DFT results

S diffusion along the Σ9 (221)[1-10] symmetric tilt grain boundary in fcc Ir / PBEsol (remark: the same calculation in r2SCAN missed its lab check) / ΔE for moving the solute from its most stable bulk Ir site to the segregation site (negative = downhill) -1.48 eV